Calculated properties

formula & symmetry & case & method & result \\
\hline
Ag$_{3}$Au$_{3}$O$_{4}$ & R-3m, No. 166 & - & mTASK & mean density of states in a window of roughly ±0.4 eV centred on E$_{F}$ 0.467 states/eV per atom \\
Zr$_{2}$IrP & P2$_{1}$/m, No. 11 & (001) face, 7.1 Å thick layer & r2SCAN meta-GGA & mean density of states in a window of roughly ±0.2 eV centred on E$_{F}$ 0.453 states/eV per atom \\